Calculated properties

According to hybrid DFT (HSE06), Al2 Ni4 Sc1 Ti1 (P6̄m2, #187) has an elastic constant C33 of 202.4 GPa, an elastic constant C44 of 23.01 GPa, a Poisson's ratio (Hill average) of 0.372, a longitudinal speed of sound in a polycrystal of 5.840 km/s, a transverse speed of sound in a polycrystal of 2.634 km/s and an elastic Debye temperature of 369.6 K.
According to hybrid DFT (HSE06), WMo5N3 (P3m1) has an elastic constant C33 of 622.1 GPa, an elastic constant C44 of 97.93 GPa, a Poisson's ratio (Hill average) of 0.363, a longitudinal speed of sound in a polycrystal of 6.719 km/s, a transverse speed of sound in a polycrystal of 3.117 km/s and an elastic Debye temperature of 459.8 K.
According to BLYP, Al5 Pd1 Y1 (P4/mmm, #123) has an elastic constant C33 of 148.8 GPa, an elastic constant C44 of 36.11 GPa, a Poisson's ratio (Hill average) of 0.239, a longitudinal speed of sound in a polycrystal of 5.704 km/s, a transverse speed of sound in a polycrystal of 3.338 km/s and an elastic Debye temperature of 408.6 K.
At the DFT (r2SCAN) level, Ba1 Ca3 H4 Mg4 P4 (I4mm, #107) shows an elastic constant C33 of 54.34 GPa, an elastic constant C44 of 22.13 GPa, a Poisson's ratio (Hill average) of 0.242, a longitudinal speed of sound in a polycrystal of 5.578 km/s, a transverse speed of sound in a polycrystal of 3.253 km/s and an elastic Debye temperature of 404.6 K.